Formula  Space group  Case  Functional  Remark  Result
hydroxylated α-Al2O3(0001), with 15.3 bridging OH per nm²  -  band of the C-O stretch of CO bonded to Ru (the lower in wavenumber of 2 such; one mode per cell) at the reacting site after the step Ru(chd)(CO)3 → Ru(chd)(CO)2* + CO (chd = 1,3-cyclohexadiene), 1.4 nm² cell  PBEsol  such values missed their lab check in r2SCAN+rVV10; the product may have lower forms  harmonic vibrational frequency 1935 cm⁻¹
interstitial H in amorphous In2O3 (in cells of 150 atoms)  -  150-atom sample no. 3  DD-PBE0  a learned potential made the glass; not checked against measurements  depth of the (+1/-1) level below the conduction band edge with each charge state at its most stable site and only the hydride counted at -1 -1.32 eV; +1/-1 transition level depth below the conduction band edge, from the global-minimum site of each charge state -1.26 eV
Co at the Cu(111)/h-BN interface (coherent, 2 BN layers)  -  one solute atom per 0.66 nm², matched at 1:1 surface cells, rotated by 0°, BN strained by 0.7% and 0.7%  rev-vdW-DF2  not checked against measurements; an idealized interface, with no sites tried inside the BN  segregation energy at the preferred site with respect to the substitutional position in bulk Cu (negative = exothermic) 0.04 eV
monoclinic (P21/c) Hf0.5Zr0.5O2 with Sr on 3.12% of the cation sites and Ta on 6.25% of the cation sites  -  stress-free, one quasi-random Zr15Hf14Ta2SrO64 cell  PBEsol  not checked against measurements  tr(ε_∞)/3 5.17
In-Ga-Zn oxide (amorphous, 1:2:1 metal atomic ratio)  -  O atom (bonded to 2 Ga and 1 Zn at 1.87 to 1.93 Å), defect-free, quenched sample 7  r²SCAN with semicore states  such values missed their lab check; a learned potential made the glass  ¹⁷O quadrupole coupling C_Q (eQV_zz/h) 4.83 MHz
MoSi2  I4/mmm  vacancy-mediated migration of La, on Si's site, paired with a vacancy of Si, rich limits set by the pure elements or spontaneous vacancies, ignoring other compounds  PBEsol on r²SCAN geometries  the same calculation in r2SCAN missed its lab check; may not be converged with the cell's size; diffusion in real samples may be far faster  activation energy of diffusion with equilibrium vacancies, Mo-rich 1.27 eV; activation energy of diffusion with equilibrium vacancies, Si-rich 2.17 eV
H-terminated Ge(111) (one H per surface Ge atom)  -  etch step (*Ge)3GeH + NF2(g) → (*Ge)3Ge• + NHF2(g) (NF2• taking H), 1.25 nm² cell  transition-state theory on HSE06-D3(BJ)//r²SCAN+rVV10 with a ωB97M-V cluster correction  r2SCAN+rVV10 missed its lab check on barriers; semilocal DFT tends to lower or remove radicals' barriers  log10 of the rate of passage through the TS in s⁻¹ per free site from the gas-phase reactant at 1 Torr and 25 °C -4.4; log10 of the rate of passage through the TS in s⁻¹ per free site from the gas-phase reactant at 1 Torr and 250 °C -1.3; log10 of the rate of passage through the TS in s⁻¹ per free site from the gas-phase reactant at 1 Torr and 600 °C 0.5; log10(k/s⁻¹) for barrier crossing from the adsorbed state at 25 °C 4.2
HfZrO4  Pc  C on O's site next to Ti on Hf's site, polar orthorhombic phase, Hf and Zr in alternate (001) planes, charge +1, spin 1/2, on the O site with 2 Hf and 1 Zr at a mean 2.11 Å, about C1 symmetry, nucleus: Zr with 6 O at 2.03 to 2.28 Å and 1 C at 2.59 Å, 2.59 Å from the atom with the most spin  HSE06  this charge is never the stable one  ∫(ρ↑ − ρ↓) dV over the atom's Voronoi cell 0.087 electrons; PAW-sphere s spin population of the atom 0.015 electrons; p-orbital spin population in the atom's PAW sphere 0.005 electrons; d-projected spin magnetization within the atom's PAW sphere 0.045 electrons; atomic f spin population ρ_f (PAW sphere) 0.001 electrons
fcc Ni  -  Vac_Ni-Zr_Ni pair, in the lowest form on its migration path  PBEsol  the same calculation in RPBE missed its lab check  relaxation volume 4.5 Å^3
Ru  P63/mmc  H_i–S_Ru defect pair, 96-site supercell, 4.29 Å apart, sharing 1 host neighbour, H beside 6 Ru  r2SCAN  -  relaxation volume change ΔV_rel on pairing 0.0 Å^3; maximum host-atom displacement 0.07 Å; q_Bader(H) -0.20 e; shortest H-Ru interatomic distance 1.91 Å; q_Bader(S) -0.54 e; shortest S-Ru interatomic distance 2.35 Å
bare CaO(100) surface  -  reaction Ca* + 2 HCl(g) + pyridine(g) → Ca vacancy holding 2 H + CaCl2(py)(g) (py = pyridine) at a top Ca atom (originally bonded to 5 O), 1.37 nm² cell  ωB97M-V//r²SCAN+rVV10  not checked against measurements  total reaction energy per atom removed -1.08 eV
amorphous In-Ga oxide (In:Ga = 1:2)  -  O atom (neighbours Ga at 1.84 Å (which has 4 O), In at 2.03 Å (4 O), In at 2.23 Å (4 O); 3.54 Å from the defect) at an O vacancy (charge 0; the missing O was bonded to 1 In and 2 Ga; nearest metals In at 1.6 Å, Ga at 1.7 Å, Ga at 2.4 Å, Ga at 3.2 Å and Ga at 3.7 Å)  r2SCAN  such values missed their lab check; a learned potential made the glass  ¹⁷O quadrupole coupling C_Q (eQV_zz/h) 6.16 MHz; electric field gradient asymmetry parameter 0.42
H-terminated Si(100)-(2×1) with one H per dimer atom  -  reaction Si-H* + Mn(EtCp)2 → Si-Mn(EtCp)* + EtCpH (ligand exchange on a hydrogen-ended surface), 1.18 nm² cell  r²SCAN+rVV10  -  d_Mn-Si (new bond, final state) 2.45 Å
reaction Ni(acac)* + H* → Ni* + Hacac* on Al-terminated NiAl(100)  -  Hacac: acetylacetone (enol), acac: acetylacetonate  rev-vdW-DF2  the saddle is only one stage's, and another may be higher; DFT didn't follow the whole path; an earlier saddle may be higher  nickel-carbon distance in the activated complex (bond being broken) 2.08 Å; O-H bond length in the transition state (forming bond) 1.30 Å; TS imaginary mode frequency with a frozen slab (absolute value) 1314 cm⁻¹; net adsorbate charge at the transition state from Bader analysis -4.16 e; ZPE correction to the forward barrier -0.10 eV
a-MgAl2O4  -  one He atom, at one cell's lowest site, centred 2.47 Å from the nearest atom of the undisturbed glass, closest contact He to Al 2.49 Å  rev-vdW-DF2 on r²SCAN+rVV10 geometries  not checked against measurements; a learned potential made the glass  gas insertion energy E_ins (w.r.t. the free gas, negative for binding) 0.30 eV
In-Ga-Zn oxide (amorphous, 2:1:1 metal atomic ratio)  -  In atom (neighbours O at 2.04, 2.09, 2.30 and 2.37 Å; H at 1.73 Å; nearest metal In at 3.34 Å; 1.73 Å from the defect) at an O vacancy holding two H (charge 0; as two H on metals; the missing O was bonded to 3 In; nearest metals In at 1.9 Å, In at 2.1 Å, In at 2.3 Å, In at 3.1 Å and Ga at 3.4 Å)  r2SCAN  such values missed their lab check, which had only other elements; a learned potential made the glass  quadrupole coupling constant C_Q of ¹¹⁵In -379 MHz; electric field gradient asymmetry parameter 0.85